Simulation summary

r2SCAN gives a (11-20)-oriented hexagonal BaIrO₃ surface (P6₃mc) (11.4 Å thin film) a surface energy γ of 0.7 J m-2.

r2SCAN+SOC gives a (100)-oriented orthorhombic AgInBi surface (Immm) (8.3 Å thin film) (remark: doubtful: it includes the strain energy of another functional's geometry) a surface energy γ of 0.5 J m-2.

r2SCAN+D3(BJ) predicts that a (100)-oriented monoclinic Y₂Cu₂O₅ surface (C2/m) (17.2 Å thin film) has a surface energy γ of 1.0 J m-2.

r2SCAN+D4 predicts that a (010)-oriented monoclinic AgCd₂GaSe₄ surface (Cm) (10.4 Å thin film) (remark: doubtful: it includes the strain energy of another functional's geometry) has a surface energy γ of 0.4 J m-2.